DFT (r2SCAN) gives BaAg₂GeCl₆ in R3 (remark: without LO-TO splitting) a highest zone-center phonon of 237 cm-1.

DFT (r2SCAN) gives Mg₂STe in Pmn2₁ (under 1.5 GPa pressure) (remark: without LO-TO splitting) a highest zone-center phonon of 351 cm-1.

DFT (r2SCAN) predicts that Sn₃Ge₂Si₃ in P3m1 (under 1 GPa pressure) (remark: without LO-TO splitting) has a highest zone-center phonon of 378 cm-1.

DFT-PBEsol predicts that the sodium cerium selenide NaCeSe₂ in R-3m (remark: without LO-TO splitting) has a highest zone-center phonon of 172 cm-1.

HISS predicts that the cobalt gallium germanide CoGaGe in F-43m (remark: without LO-TO splitting) has a highest zone-center phonon of 242 cm-1.

DFT-PBEsol predicts that the copper germanide Cu₂Ge in Fm-3m (remark: without LO-TO splitting) has a highest zone-center phonon of 231 cm-1.

PET-OMat-S (machine-learned potential) gives the barium lanthanum copper arsenide BaLaCu₂As₂ in P-3m1 (remark: without LO-TO splitting) a highest zone-center phonon of 203 cm-1.

DFT-PBEsol predicts that the platinum germanide PtGe₂ in Fm-3m (constrained to the PtSn₂ lattice) (remark: without LO-TO splitting) has a highest zone-center phonon of 83 cm-1.